At the PBE0-D3(BJ)//ωB97X-D3(BJ) level, the gas-phase reaction Al(N(CH₃)₂)3 + PH₃ → Al(N(CH₃)₂)2(PH₂) + HN(CH₃)₂ shows a reaction enthalpy at 298 K of 26.4 kJ/mol. At the PW6B95-D3(BJ)//ωB97X-D3(BJ) level, the metathesis reaction ZrHCl₃ + BH₃ → ZrH₂Cl₂ + BH₂Cl in the gas phase (remark: not checked against measurements) shows a reaction enthalpy at 298 K of 111.7 kJ/mol. According to PW6B95-D3(BJ)//ωB97X-D3(BJ), the metathesis reaction TaF₅ + BBr₃ → TaBrF₄ + BBr₂F in the gas phase (remark: not checked against measurements) has a reaction enthalpy at 298 K of -39.2 kJ/mol. At the PBE0-D3(BJ)//ωB97X-D3(BJ) level, the gas-phase Pt(CH₃)₂(cod) + N₂H₄ oxidative addition yielding Pt(CH₃)₂(NH₂)₂(cod) (cod: 1,5-cyclooctadiene) (remark: the same calculation in ωB97M-V missed its lab check on transition metals' reaction enthalpies; the path may end in a higher isomer of the product) shows a reaction enthalpy at 298 K of 43.9 kJ/mol. According to PBE0-D3(BJ)//ωB97X-D3(BJ), the gas-phase oxidative addition Mo(EtCp)2 + H2O → MoH(EtCp)2(OH) (remark: the same calculation in ωB97M-V missed its lab check on transition metals' reaction enthalpies) has a reaction enthalpy at 298 K of -83.8 kJ/mol. At the r²SCAN-D4//ωB97X-D3(BJ) level, the gas-phase ligand exchange BBr3 + SiCl4 → BBr2Cl + SiBrCl3 (remark: not checked against measurements) shows a reaction enthalpy at 298 K of -3.6 kJ/mol. At the r²SCAN-D4//ωB97X-D3(BJ) level, the gas-phase abstraction Al(CH3CH(CH3)O)(CH3)2 + H → Al(CH3CH(CH3)O)(CH2)(CH3) + H2 shows a reaction enthalpy at 298 K of -31.4 kJ/mol. At the r²SCAN-D4//ωB97X-D3(BJ) level, the gas-phase protolysis NbH3Cl2 + H2 → NbH4Cl + HCl (remark: the same calculation in ωB97M-V missed its lab check on transition metals' reaction enthalpies) shows a reaction enthalpy at 298 K of 210.1 kJ/mol. At the PBE0-D3(BJ)//ωB97X-D3(BJ) level, the metathesis reaction Hf(CH₃)₂I₂ + Al(CH₃)₃ → Hf(CH₃)₃I + Al(CH₃)₂I in the gas phase (remark: not checked against measurements) shows a reaction enthalpy at 298 K of 29.4 kJ/mol. According to PW6B95-D3(BJ)//ωB97X-D3(BJ), the gas-phase insertion NbH3Cp2 + SiCl2 → NbH2(SiHCl2)Cp2 (remark: the same calculation in ωB97M-V missed its lab check on transition metals' reaction enthalpies) has a reaction enthalpy at 298 K of -232.1 kJ/mol. According to PBE0-D3(BJ)//ωB97X-D3(BJ), the metathesis reaction Ta(CH₃O)₅ + Si₂H₆ → TaH(CH₃O)₄ + CH₃OSiH₂SiH₃ in the gas phase (remark: not checked against measurements) has a reaction enthalpy at 298 K of 49.4 kJ/mol. According to ωB97M-V//ωB97X-D3(BJ), the gas-phase ligand exchange Ti(CH3)2Cp2 + SiH3N(CH3)2 → Ti(N(CH3)2)(CH3)Cp2 + SiH3CH3 (remark: not checked against measurements) has a reaction enthalpy at 298 K of -22.3 kJ/mol, a Gibbs energy of reaction at 100 °C and 1 bar of -12.7 kJ/mol, a Gibbs energy of reaction at 200 °C and 1 bar of -10.2 kJ/mol, a Gibbs energy of reaction at 300 °C and 1 bar of -7.8 kJ/mol and a Gibbs energy of reaction at 400 °C and 1 bar of -5.3 kJ/mol. According to r²SCAN-D4//ωB97X-D3(BJ), the bimolecular gas-phase insertion step SiHCl + Pt(CH₃)₂(CO)₂ → Pt(SiHClCH₃)(CH₃)(CO)₂ (remark: the same calculation in ωB97M-V missed its lab check on transition metals' reaction enthalpies) has a reaction enthalpy at 298 K of -299.2 kJ/mol. At the r²SCAN-D4//ωB97X-D3(BJ) level, the gas-phase reaction Mo(CO)5 + B(OH)(OSiH3)2 → MoH(OB(OSiH3)2)(CO)5 (second reactant: a molecular model of boron's hydroxyl; surface modeled: silica) (remark: not checked against measurements; the path may end in a higher isomer of the product) shows a reaction enthalpy at 298 K of -3.4 kJ/mol. At the ωB97M-V//ωB97X-D3(BJ) level, the homogeneous gas-phase protolytic reaction between Ta(CH₃)₃Cl₂ and CH₃OH producing Ta(CH₃O)(CH₃)₂Cl₂ and CH₄ (remark: this method missed its lab check on transition metals' reaction enthalpies) shows a reaction enthalpy at 298 K of -175.0 kJ/mol, a Gibbs energy of reaction at 100 °C and 1 bar of -169.1 kJ/mol, a Gibbs energy of reaction at 200 °C and 1 bar of -167.2 kJ/mol, a Gibbs energy of reaction at 300 °C and 1 bar of -165.3 kJ/mol and a Gibbs energy of reaction at 400 °C and 1 bar of -163.2 kJ/mol. According to r²SCAN-D4//ωB97X-D3(BJ), the gas-phase ligand exchange Cu(acac)2 + Al(CH3)3 → Cu(acac)(CH3) + Al(acac)(CH3)2 (acac: acetylacetonate) (remark: not checked against measurements) has a reaction enthalpy at 298 K of -93.4 kJ/mol. At the PW6B95-D3(BJ)//ωB97X-D3(BJ) level, the gas-phase ligand exchange Ti(CH3)2Cp2 + SiH2Cl2 → Ti(CH3)Cp2Cl + SiH2ClCH3 (remark: not checked against measurements) shows a reaction enthalpy at 298 K of -102.5 kJ/mol. At the ωB97M-V//ωB97X-D3(BJ) level, the gas-phase ligand exchange Sc(acac)3 + AlH3 → ScH(acac)2 + AlH2(acac) (acac: acetylacetonate) (remark: not checked against measurements) shows a reaction enthalpy at 298 K of -9.6 kJ/mol, a Gibbs energy of reaction at 100 °C and 1 bar of -19.4 kJ/mol, a Gibbs energy of reaction at 200 °C and 1 bar of -22.7 kJ/mol, a Gibbs energy of reaction at 300 °C and 1 bar of -26.0 kJ/mol and a Gibbs energy of reaction at 400 °C and 1 bar of -29.4 kJ/mol. According to r²SCAN-D4//ωB97X-D3(BJ), the homogeneous gas-phase protolytic reaction between Ta(NH₂)₃Cl₂ and NH₃ producing Ta(NH₂)₄Cl and HCl (remark: the same calculation in ωB97M-V missed its lab check on transition metals' reaction enthalpies) has a reaction enthalpy at 298 K of 73.1 kJ/mol. According to CCSD(T)//ωB97X-D3(BJ), the gas-phase ligand exchange Ni(CH2CHCH2)Cp + In(CH3)3 → Ni(CH3)Cp + In(CH2CHCH2)(CH3)2 (remark: not checked against measurements; a large T1 diagnostic) has a reaction enthalpy at 298 K of 163.3 kJ/mol. At the ωB97M-V//ωB97X-D3(BJ) level, the homogeneous gas-phase protolytic reaction between AlFI₂ and HI producing AlI₃ and HF shows a reaction enthalpy at 298 K of 36.8 kJ/mol, a Gibbs energy of reaction at 100 °C and 1 bar of 43.0 kJ/mol, a Gibbs energy of reaction at 200 °C and 1 bar of 45.0 kJ/mol, a Gibbs energy of reaction at 300 °C and 1 bar of 47.0 kJ/mol and a Gibbs energy of reaction at 400 °C and 1 bar of 49.1 kJ/mol. At the ωB97M-V//ωB97X-D3(BJ) level, the protolysis reaction AlH(CH₃)₂(g) + CH₃CH(CH₃)OH(g) → Al(CH₃CH(CH₃)O)(CH₃)₂(g) + H₂(g) shows a reaction enthalpy at 298 K of -133.2 kJ/mol, a Gibbs energy of reaction at 100 °C and 1 bar of -116.1 kJ/mol, a Gibbs energy of reaction at 200 °C and 1 bar of -110.9 kJ/mol, a Gibbs energy of reaction at 300 °C and 1 bar of -105.9 kJ/mol and a Gibbs energy of reaction at 400 °C and 1 bar of -101.0 kJ/mol. According to r²SCAN-D4//ωB97X-D3(BJ), the gas-phase ligand exchange Ga(CH3)3 + Si(CH3)3(N(CH3)2) → Ga(N(CH3)2)(CH3)2 + Si(CH3)4 (remark: not checked against measurements) has a reaction enthalpy at 298 K of -16.0 kJ/mol. At the PBE0-D3(BJ)//ωB97X-D3(BJ) level, the homogeneous gas-phase protolytic reaction between MoH(O)₂I and H₂ producing MoH₂(O)₂ and HI (remark: the same calculation in ωB97M-V missed its lab check on transition metals' reaction enthalpies) shows a reaction enthalpy at 298 K of 139.1 kJ/mol.